{"formula": "w-AlN", "case": "C at the Al position, charge 0, spin 1/2, about Cs symmetry, nucleus: N with 1 C at 1.48 Å and 3 Al at 1.94 to 2.03 Å, 1.48 Å from the atom with the most spin", "xc": "PBEsol on HSE06 geometries", "isotropic part of the nitrogen-14 hyperfine tensor [MHz]": -2.29, "nitrogen-14 anisotropic hyperfine parameter (A∥ − a)/2 [MHz]": 1.90, "e²Qq/h (¹⁴N) [MHz]": 3.03, "N↑ − N↓ in the atom's Voronoi cell [electrons]": 0.039}
{"formula": "wurtzite GaN", "case": "interstitial Fe atom, charge +3, spin 5/2, about C3v symmetry, nucleus: N with 4 Ga at 1.96 to 2.02 Å, 2.53 Å from the atom with the most spin, mean of 3 alike", "xc": "r²SCAN on HSE06 geometries", "remark": "in a test radical the isotropic part was over 25% off the all-electron value", "isotropic part of the nitrogen-14 hyperfine tensor [MHz]": 3.44, "nitrogen-14 anisotropic hyperfine parameter (A∥ − a)/2 [MHz]": 1.09}
{"formula": "diamond cubic Si", "case": "N–As defect pair (N_i–As_Si), charge +1, spin 1/2, about C1 symmetry, nucleus: N with 3 Si at 1.74 to 1.79 Å, part of the defect, 1.74 Å from the atom with the most spin", "xc": "PBEsol on HSE06 geometries", "remark": "this charge is never the stable one", "isotropic part of the nitrogen-14 hyperfine tensor [MHz]": 4.80, "nitrogen-14 anisotropic hyperfine parameter (A∥ − a)/2 [MHz]": 0.61, "e²Qq/h (¹⁴N) [MHz]": -2.14, "N↑ − N↓ in the atom's Voronoi cell [electrons]": 0.014}
{"formula": "HfSiO4", "sg": "I41/amd", "case": "N on O's site next to interstitial H, charge +1, spin 1/2, about C1 symmetry, nucleus: N with 1 H at 1.03 Å, 1 Si at 1.75 Å and 2 Hf at 2.23 to 2.69 Å, part of the defect and with the most spin", "xc": "HSE06", "remark": "this charge is never the stable one", "isotropic part of the nitrogen-14 hyperfine tensor [MHz]": 25.2, "nitrogen-14 anisotropic hyperfine parameter (A∥ − a)/2 [MHz]": 38.0, "e²Qq/h (¹⁴N) [MHz]": 4.62, "asymmetry of the EFG tensor": 0.57, "N↑ − N↓ in the atom's Voronoi cell [electrons]": 0.734, "l = 0 projected spin population in the atom's PAW sphere [electrons]": 0.019}
{"formula": "beta-Si3N4", "case": "Au at the Si position, charge +1, spin 1, about C1 symmetry, nucleus: N with 2 Si at 1.69 to 1.70 Å and 1 Au at 2.14 Å, 3.14 Å from the atom with the most spin", "xc": "DD-PBE0 on HSE06 geometries", "isotropic part of the nitrogen-14 hyperfine tensor [MHz]": 21.8, "nitrogen-14 anisotropic hyperfine parameter (A∥ − a)/2 [MHz]": 9.87, "e²Qq/h (¹⁴N) [MHz]": 4.01, "N↑ − N↓ in the atom's Voronoi cell [electrons]": 0.423}
{"formula": "sinoite (Si2N2O)", "case": "vacant Si site, charge -3, spin 1/2, about C1 symmetry, nucleus: N with 2 Si at 1.63 Å, 3.0 Å from the atom with the most spin", "xc": "r²SCAN on HSE06 geometries", "remark": "in a test radical the isotropic part was over 25% off the all-electron value", "isotropic part of the nitrogen-14 hyperfine tensor [MHz]": 13.1, "nitrogen-14 anisotropic hyperfine parameter (A∥ − a)/2 [MHz]": 2.03}
{"formula": "h-BN", "sg": "P63/mmc", "case": "H–H defect pair (H_i–H_i), at the measured lattice, charge -1, spin 1/2, about C2h symmetry, nucleus: N with 3 B at 1.43 to 1.50 Å, 2.14 Å from the atom with the most spin, mean of 2 alike", "xc": "HSE06", "remark": "this charge is never the stable one", "isotropic part of the nitrogen-14 hyperfine tensor [MHz]": -0.69, "nitrogen-14 anisotropic hyperfine parameter (A∥ − a)/2 [MHz]": 0.86, "e²Qq/h (¹⁴N) [MHz]": -0.53, "asymmetry of the EFG tensor": 0.20, "N↑ − N↓ in the atom's Voronoi cell [electrons]": 0.010, "p contribution to the site's PAW-sphere spin magnetisation [electrons]": 0.003}
{"formula": "monoclinic HfO2", "sg": "P21/c", "case": "N on O's site next to interstitial F, charge -1, spin 1/2, on the O site with 3 Hf at a mean 2.08 Å, about C1 symmetry, nucleus: N with 3 Hf at 2.10 to 2.15 Å and 1 F at 2.15 Å, part of the defect and with the most spin", "xc": "DD-PBE0 on HSE06 geometries", "remark": "this charge is never the stable one", "isotropic part of the nitrogen-14 hyperfine tensor [MHz]": 25.4, "nitrogen-14 anisotropic hyperfine parameter (A∥ − a)/2 [MHz]": 37.4, "e²Qq/h (¹⁴N) [MHz]": 5.39, "N↑ − N↓ in the atom's Voronoi cell [electrons]": 0.791}
{"formula": "wurtzite ZnO", "sg": "P63mc", "case": "vacancy–N defect pair (Va_Zn–N_O), charge -2, spin 1/2, about Cs symmetry, nucleus: N with 3 Zn at 1.90 to 1.91 Å, part of the defect and with the most spin", "xc": "r²SCAN on HSE06 geometries", "remark": "in a test radical the isotropic part was over 25% off the all-electron value", "isotropic part of the nitrogen-14 hyperfine tensor [MHz]": 64.7, "nitrogen-14 anisotropic hyperfine parameter (A∥ − a)/2 [MHz]": 38.8}
{"formula": "bixbyite In2O3", "case": "N–N defect pair (N_O–N_O), charge +1, spin 1/2, about C2 symmetry, nucleus: N with 1 N at 1.40 Å and 3 In at 2.22 to 2.30 Å, part of the defect and with the most spin, mean of 2 alike", "xc": "PBEsol on HSE06 geometries", "isotropic part of the nitrogen-14 hyperfine tensor [MHz]": 11.6, "nitrogen-14 anisotropic hyperfine parameter (A∥ − a)/2 [MHz]": 20.4, "e²Qq/h (¹⁴N) [MHz]": -3.57, "N↑ − N↓ in the atom's Voronoi cell [electrons]": 0.407}
{"formula": "alpha-quartz SiO2", "sg": "P3221", "case": "N–Ga defect pair (N_O–Ga_Si), charge +1, spin 1/2, about C1 symmetry, nucleus: N with 1 O at 1.33 Å, 1 Si at 1.82 Å and 1 Ga at 1.95 Å, part of the defect and with the most spin", "xc": "PBEsol on HSE06 geometries", "isotropic part of the nitrogen-14 hyperfine tensor [MHz]": 24.6, "nitrogen-14 anisotropic hyperfine parameter (A∥ − a)/2 [MHz]": 31.9, "e²Qq/h (¹⁴N) [MHz]": 4.90, "N↑ − N↓ in the atom's Voronoi cell [electrons]": 0.612}
{"formula": "monoclinic Ga2O3", "case": "N at the O position, charge 0, spin 1/2, on the O site with 3 Ga at a mean 1.87 Å, about Cs symmetry, nucleus: N with 3 Ga at 1.88 to 1.96 Å, part of the defect and with the most spin", "xc": "HSE06", "isotropic part of the nitrogen-14 hyperfine tensor [MHz]": 33.7, "nitrogen-14 anisotropic hyperfine parameter (A∥ − a)/2 [MHz]": 41.4, "e²Qq/h (¹⁴N) [MHz]": 4.25, "asymmetry of the EFG tensor": 0.06, "N↑ − N↓ in the atom's Voronoi cell [electrons]": 0.886, "l = 0 projected spin population in the atom's PAW sphere [electrons]": 0.023}
{"formula": "alpha-Al2O3", "case": "interstitial N atom, charge +2, spin 1/2, about C1 symmetry, nucleus: N with 2 O at 1.33 to 1.37 Å and 1 Al at 1.92 Å, part of the defect and with the most spin", "xc": "r²SCAN on HSE06 geometries", "remark": "a lower, rearranged state exists; in a test radical the isotropic part was over 25% off the all-electron value", "isotropic part of the nitrogen-14 hyperfine tensor [MHz]": 69.5, "nitrogen-14 anisotropic hyperfine parameter (A∥ − a)/2 [MHz]": 44.1}